Computed values

vdW-DF3-opt1 run on HfTi2N2 (Immm) finished: calculated band gap = 0.0 eV
PET-OMAD-S (machine-learned potential) run on Sc2Al6AsP3 (Amm2, no. 38) (remark: doubtful: it relaxed to a cell whose proportions differ from the given one's by over 8%) finished: shear modulus (VRH average) = 14.12 GPa, Young's modulus (Voigt–Reuss–Hill average) = 39.61 GPa, Poisson's ratio from the Hill-averaged bulk and shear moduli = 0.403, vL (polycrystal) = 5.015 km s⁻¹, speed of sound (shear waves, polycrystal) = 2.023 km s⁻¹, θD from the mean sound velocity = 266.1 K
LC-ωPBE run on C2Cl4N3P (Cmcm, no. 63), under 1.5 GPa pressure finished: calculated band gap = 10.8 eV
hybrid DFT (HSE06) run on MgPb3TeS2Se (P1, no. 1), under 1.5 GPa pressure finished: calculated direct band gap = 1.536 eV, reciprocal of the direction-averaged inverse hole effective mass = 0.250 m0
DD-r²SCANH run on C10Br8N2 (P2_1/c, no. 14) finished: calculated band gap = 4.5 eV
PBEsol+DMFT run on RuGaO3 (R-3, no. 148), at the lattice parameters of RuAlO3 finished: maximum long-time d-shell magnetic moment in the paramagnetic phase = 0.578 Bohr magnetons, highest instantaneous on-site magnetic moment of the d electrons = 1.381 Bohr magnetons, mass enhancement factor = 1.829
PET-OMat-S (machine-learned potential) run on MgSc2Rh (P4/mmm, no. 123) finished: bulk modulus B0 = 68 GPa
HISS run on Ta4Ni (I4/m, no. 87) finished: DOS near EF (about ±0.2 eV) = 0.791 states/eV per atom